Formula, Space group, Case, Method, Result
orthorhombic Ru2PtAl3, Cmmm, at 1.5 GPa, r2SCAN meta-GGA, lowest optical phonon at the zone centre (negative if imaginary) 113.7 cm⁻¹
orthorhombic ZrAu, Cmcm, -, AM05, density of states within about 0.2 eV of the Fermi level 1.172 states/eV per atom; mean Fermi velocity 2.391 10⁵ m/s